First-principles data

Within HSE06 on r2SCAN geometries, an O atom (bonded to 3 In; 3.68 Å from the defect) at an O vacancy holding two H (charge +2; as one H on metal and a hydroxyl; the missing O was bonded to 3 In and 1 Zn; nearest metals Zn at 1.8 Å, In at 2.1 Å, In at 2.4 Å, In at 2.4 Å and Ga at 3.8 Å) in a-InGaZnO (In:Ga:Zn = 2:1:1) (remark: such values missed their lab check; a learned potential made the glass) is found to have a ¹⁷O quadrupole coupling C_Q (eQV_zz/h) of 3.60 MHz.
Within r2SCAN, an O atom (bonded to 3 In at 2.08 to 2.27 Å) in amorphous In-Ga-Zn oxide (In:Ga:Zn = 10:1:1) (defect-free, quenched sample 1) (remark: such values missed their lab check; a learned potential made the glass) is found to have a ¹⁷O quadrupole coupling C_Q (eQV_zz/h) of -2.84 MHz and an EFG tensor asymmetry of 0.59.
An O atom (bonded to 1 In and 2 Ga at 1.82 to 2.14 Å) (the lower in coupling of 2 such) in a-InGaZnO (In:Ga:Zn = 1:3:2) (undefected host, quenched structure no. 4) was studied in r2SCAN with semicore states (remark: such values missed their lab check; a learned potential made the glass; the sign means little, as η is near 1), where its ¹⁷O quadrupole coupling C_Q (eQV_zz/h) equals 3.96 MHz.
An O atom (bonded to 2 In and 2 Zn; 3.53 Å from the defect) at an O vacancy (charge 0; the missing O was bonded to 2 In, 1 Ga and 1 Zn; nearest metals Ga at 1.4 Å, In at 2.0 Å, Zn at 2.5 Å, In at 2.7 Å and Zn at 3.2 Å) in amorphous InGaZnO4 was studied in HSE06 on r2SCAN geometries (remark: such values missed their lab check; a learned potential made the glass), where its ¹⁷O quadrupole coupling C_Q (eQV_zz/h) equals -3.47 MHz.
An O atom (bonded to 2 In and 2 Zn; 3.02 Å from the defect) at an O vacancy holding one H (charge -1; as H on metal; the missing O was bonded to 1 In, 1 Ga and 1 Zn; nearest metals Ga at 1.8 Å, Zn at 2.0 Å, In at 2.5 Å, Zn at 3.0 Å and Zn at 3.3 Å) in a-InGaZnO (In:Ga:Zn = 2:1:2) was studied in HSE06 on r2SCAN geometries (remark: such values missed their lab check; a learned potential made the glass; it may ionize in a larger cell; metals trap two of the electrons, and in HSE06 such forms are almost never as stable as charge +1; includes a lasting rearrangement of the glass), where its ¹⁷O quadrupole coupling C_Q (eQV_zz/h) equals 2.84 MHz.
Within r2SCAN, an O atom (bonded to 1 Ga and 2 Zn; 2.78 Å from the defect) at an O vacancy (charge +2; the missing O was bonded to 1 Ga and 3 Zn; nearest metals Ga at 2.5 Å, Zn at 2.6 Å, Zn at 2.7 Å, Zn at 2.8 Å and Ga at 3.6 Å) in amorphous gallium zinc oxide with an atomic Ga:Zn ratio of 1:1 (remark: such values missed their lab check; a learned potential made the glass; includes a lasting rearrangement of the glass; the sign means little, as η is near 1) is found to have a ¹⁷O quadrupole coupling C_Q (eQV_zz/h) of -5.12 MHz and an EFG tensor asymmetry of 0.98.
An O atom (bonded to 3 In and 1 Ga; 3.78 Å from the defect) at an O vacancy (charge 0; the missing O was bonded to 3 In and 1 Zn; nearest metals In at 1.7 Å, In at 2.1 Å, Zn at 2.4 Å, In at 2.7 Å and Zn at 3.1 Å) in a-InGaZnO (In:Ga:Zn = 4:2:3) was studied in r2SCAN (remark: such values missed their lab check; a learned potential made the glass; it may ionize in a larger cell), where its ¹⁷O quadrupole coupling C_Q (eQV_zz/h) equals 3.06 MHz and its EFG tensor asymmetry equals 0.60.
An O atom (bonded to 4 In; 3.89 Å from the defect) at interstitial H (charge +1; as a hydroxyl; nearest metals In at 2.6 Å, In at 2.8 Å, In at 2.9 Å, In at 3.2 Å and In at 3.3 Å) in amorphous In2O3 was studied in LAK on r2SCAN geometries (remark: such values missed their lab check; a learned potential made the glass), where its ¹⁷O quadrupole coupling C_Q (eQV_zz/h) equals -1.92 MHz.
Within r2SCAN, an O atom (bonded to 1 In and 3 Zn; 3.29 Å from the defect) at interstitial H (charge +1; as a hydroxyl; nearest metals In at 2.5 Å, In at 2.6 Å, Zn at 2.7 Å, In at 2.8 Å and Zn at 2.8 Å) in amorphous In-Ga-Zn oxide (In:Ga:Zn = 1:1:2) (remark: such values missed their lab check; a learned potential made the glass) is found to have a ¹⁷O quadrupole coupling C_Q (eQV_zz/h) of 4.09 MHz and an EFG tensor asymmetry of 0.36.
Within r2SCAN, an O atom (bonded to 1 In, 1 Ga and 1 Zn at 1.80 to 2.15 Å) in a-InGaZnO (In:Ga:Zn = 2:2:1) (undefected host, quenched structure no. 7) (remark: such values missed their lab check; a learned potential made the glass; the sign means little, as η is near 1) is found to have a ¹⁷O quadrupole coupling C_Q (eQV_zz/h) of 4.77 MHz and an EFG tensor asymmetry of 0.94.
Within HSE06 on r2SCAN geometries, an O atom (bonded to 1 In and 3 Ga; 3.09 Å from the defect) at an O vacancy holding two H (charge +2; as one H on metal and a hydroxyl; the missing O was bonded to 1 In and 2 Ga; nearest metals Ga at 1.6 Å, Ga at 2.0 Å, In at 2.6 Å, Ga at 3.2 Å and Ga at 3.3 Å) in a-InGaZnO (In:Ga:Zn = 1:4:1) (remark: such values missed their lab check; a learned potential made the glass) is found to have a ¹⁷O quadrupole coupling C_Q (eQV_zz/h) of -2.54 MHz.
An O atom (bonded to 2 Ga and 1 Zn; 3.95 Å from the defect) at an O vacancy holding one H (charge -1; as H on metal; the missing O was bonded to 2 Ga and 1 Zn; nearest metals Ga at 1.4 Å, Zn at 1.5 Å, Ga at 2.1 Å, Zn at 3.1 Å and Ga at 3.3 Å) in amorphous gallium zinc oxide with an atomic Ga:Zn ratio of 2:1 was studied in HSE06 on r2SCAN geometries (remark: such values missed their lab check; a learned potential made the glass; metals trap two of the electrons, and in HSE06 such forms are almost never as stable as charge +1), where its ¹⁷O quadrupole coupling C_Q (eQV_zz/h) equals 6.13 MHz.